Computed values

* Pb5GeO8 (P-1), +2% biaxial strain in the (001) plane, other dimensions held: HSE06 hybrid DFT computed smallest direct gap 3.407 eV
* BiSbAs<sub>2</sub> (R3m, No. 160): mBEEF computed band gap 0.0 eV
* Ni<sub>2</sub>PdRhSi<sub>2</sub> (P4mm, No. 99): DFT-LDA (remark: doubtful: it includes the strain energy of another functional's geometry) formation energy -0.7 eV/atom
* AuSrAs (P-6m2, No. 187), biaxially strained by +0.8% in the (0001) plane: DFT-LDA volume 24 Å³/atom
* BiCa<sub>2</sub>I (P3m1, No. 156): DFT-LDA mean electron effective mass 0.60 m_e
* Ni<sub>3</sub>IrZr<sub>2</sub> (R-3m, No. 166): r2SCAN meta-GGA formation energy -0.6 eV/atom
* Al<sub>8</sub>IrCu<sub>3</sub> (Pm-3m, No. 221): DFT (PBEsol) lowest optical phonon at the zone centre (negative if imaginary) 131.7 cm⁻¹
* Bi<sub>3</sub>CoMn (Cmmm, No. 65): optPBE-vdW density of states within about 0.2 eV of the Fermi level 0.597 states/eV per atom, spin polarisation near the Fermi level -4.57 %, largest spin moment on one atom 3.663 μB